DFT results

triclinic scandium(III) telluride [No. 2], neutral vacant Te site (VTe) (5-fold site), 30-atom cell, Te-rich by HSE06 hybrid DFT (remark: doubtful: it includes the strain energy of another functional's geometry) => formation enthalpy 4.00 eV
orthorhombic InGaSb₂ [No. 21], Cd on the In site (CdIn), 1 in 8 by OFR2 (remark: doubtful: it includes the strain energy of another functional's geometry) => substitution energy E_sub 0.09 eV
tetragonal ScPt₂In [No. 123] by PET-MAD-S 1.6 (machine-learned potential) => E_form -0.99 eV atom⁻¹
tetragonal hafnium germanate [No. 113] by WC => calculated direct band gap 2.516 eV
tetragonal In₄GeS₃(100) surface [No. 139], 13.9 Å film by HSE06 hybrid DFT => work function Φ 4.08 eV
monoclinic Zr₂Ta₄Mo₂SiGe₃ [No. 5] by r2SCAN meta-GGA => density 10.98 g/cm3, mean nearest-neighbour distance 2.637 Å, unit-cell parameter a 8.839 Å, b 8.794 Å, unit-cell edge length c 5.228 Å, lattice parameter β (conventional cell) 90.05 degrees
rhombohedral aluminum carbide [No. 166], Cl on the C site (ClC) (6-fold site), 1 in 21 by r2SCAN meta-GGA => unit-cell parameter a 3.378 Å, unit-cell edge length c 25.14 Å, average distance from the dopant site to its 6 nearest neighbors 2.647 Å, ΔV_atom/V_atom 3.217 %
Ru4Pd4Sb3As [P-43m] by PET-OMAD-S (machine-learned potential) => Hill-averaged shear modulus GH 54.09 GPa, E_VRH 146.4 GPa, maximum zone-centre vibrational frequency of the computational cell 253.2 cm-1, enthalpy of mixing ΔH_mix from the F-43m end members RuPdSb and RuPdAs 3.988 meV/atom, VRH Poisson's ratio 0.353, aggregate compressional wave velocity VP 4.875 km s⁻¹
Ge2STe [P21/m], (100) surface, 11.5 Å film by HSE06 hybrid DFT => mean nearest-neighbour distance 2.528 Å, slab thickness between the outermost nuclei 9.160 Å, shortest nearest-neighbor distance 2.349 Å
monoclinic Ga₂AlB₂P₅ [No. 8], S on the P site (SP) (site 5 of 5), 6.67% S by DFT-LDA => calculated largest energy gap near the Fermi level 0.642 eV, calculated E_LUMO − E_HOMO 0.000 eV
orthorhombic SrZrCu₁₀ [No. 47], neutral H interstitial (Hᵢ), 24-atom cell, from the pure elements by BEEF-vdW (remark: doubtful: it includes the strain energy of another functional's geometry) => formation enthalpy -0.03 eV
cubic VRh₃ [No. 221], Sb on the vanadium site (Sb_V), 1 in 8 by MS-PBEl (remark: doubtful: it includes the strain energy of another functional's geometry) => substitution energy E_sub 0.53 eV
BaLa2Co [P-3m1] by HISS => atomic volume 37.8 Å3/atom
orthorhombic Ag₅Al₇ [No. 65], Sn on the Al site (SnAl) (next to 7 Ag and 5 Al), 7.14% Sn by DFT (PBEsol) => near-Fermi-level density of states (DOS, window half-width ≈ 0.4 eV) 0.324 states/eV per atom
Cu5Ge [C2/m], (100) surface, 15.3 Å film by WC (remark: doubtful: it includes the strain energy of another functional's geometry) => surface energy per unit area 1.58 J m⁻²
rhombohedral Co₃Al₄(0001) surface [No. 166], 12.8 Å film by DFT-LDA => near-Fermi-level density of states (DOS, window half-width ≈ 0.2 eV) 0.663 states/eV per atom